Calculated properties

Calculations on Y5Sn3 (I4/mcm, tetragonal) with optPBE-vdW yield a density of states within about 0.4 eV of the Fermi energy of 1.048 states/eV per atom. Calculations on Al27Cu2Ni16 (C2/m, monoclinic) (close pair) with HISS yield a density of states within about 0.4 eV of the Fermi energy of 0.189 states/eV per atom. With DFT-PBEsol, we obtain for the (0 1 0) surface of Ti5Ge (Cmmm, orthorhombic) (12.7 Å film) a surface energy σ of 2.14 J/m^2. Calculations on Y4CuSn8 (Pmm2) with DFT-PBEsol (remark: doubtful) yield a density of states within about 0.4 eV of the Fermi energy of 0.368 states/eV per atom. Calculations on the (1 0 0) surface of SrMg2PtGe (I4mm, tetragonal) (4.4 Å film) with DFT-r2SCAN yield a surface energy σ of 0.97 J/m^2. With DFT-r2SCAN, we obtain for a neutral missing Cr atom (VCr) (next to 2 Cr and 10 Ni) in Cr3Ni5 (Cmmm, orthorhombic) (32-atom cell, Ni-rich) a defect formation energy of 4.87 eV. Calculations on a neutral missing Sb atom (VSb) (site 1 of 3) in MgLa2Ni3Sb4 (P-4m2, tetragonal) (30-atom cell) with DFT-HSE06 yield a density of states within about 0.4 eV of the Fermi energy of 0.282 states/eV per atom. Calculations on a film, in (010) orientation, of In5P2Sb3 (about 9 Å thick (on the ordered crystal's own axes)) with DFT-PBEsol yield a density of states within about 0.2 eV of the Fermi energy of 0.599 states/eV per atom. Calculations on a neutral Ge vacancy in SrMgGaGe2 (I-4m2) (25-atom cell, from the pure elements) with DFT-PBEsol yield a defect formation energy of 0.43 eV. With DFT-HSE06, we obtain for the (11-20) surface of Hg2Zn3SeTe4 (R3m, rhombohedral) (8.7 Å film) a mean nearest-neighbour distance of 2.596 Å, a vertical distance between the film's topmost and bottommost nuclei of 7.599 Å and a closest atom–atom distance of 2.408 Å. Calculations on a film, in (100) orientation, of BaZn2Sb2 (about 13 Å thick (on the ordered crystal's own axes), with Cu for the outermost Zn) with optB88-vdW (remark: doubtful) yield a density of states within about 0.2 eV of the Fermi energy of 0.280 states/eV per atom. With DFT-r2SCAN, we obtain for the (1 0 0) surface of SrRh2SiAs (I4mm, tetragonal) (4.1 Å film) a calculated band gap of 0.00 eV.